DFT results

1. Tl2PdBr4 [P4/mmm]: HSE06 hybrid DFT theoretical band gap 1.41 eV
2. Ta11Cr4 [P42/mnm]: r2SCAN meta-GGA volume 16.8 Å³/atom